Simulation summary

Hf3Ru2Ag (P4/mmm)
functional: r²SCAN
colour CIELAB (L*): 76
colour CIELAB (a*): 0.00
colour CIELAB (b*): 8
colour CIELAB (C*): 8

monoclinic Sc6C2O2N (C2/m)
functional: r²SCAN
elastic constant (C11): 329 GPa
elastic constant (C12): 75.8 GPa
elastic constant (C13): 72.4 GPa
elastic constant (C22): 322 GPa
elastic constant (C23): 65.1 GPa
elastic constant (C33): 298 GPa

rhombohedral Mg6IrZn12 (R-3)
functional: r²SCAN
interband ε2 (0.5 eV): 120
interband ε2 (0.75 eV): 75
interband ε2 (1 eV): 68
interband ε2 (1.25 eV): 50
interband ε2 (1.5 eV): 37
interband ε2 (2 eV): 22

tetragonal ordered SrPd2Sb1.5As0.5 (P-4m2)
functional: r²SCAN
formation energy: -0.83 eV per atom

orthorhombic TbPdGa (Pnma)
functional: r²SCAN
remark: 4f levels left out
theoretical band gap: 0.00 eV

La3O4Te (P4/mmm)
functional: r²SCAN
width of hyperbolic range: 1.30 eV
mean interband ε2 from 800 to 2500 nm: 3.5

tetragonal Ca5Pd2Bi (I4/mcm)
functional: r²SCAN
permittivity at 633 nm (ε1): 0.40
permittivity at 633 nm (ε2): 10

tetragonal Mg3Cu13 (P4mm)
functional: r²SCAN
volume: 12.5 Å³ per atom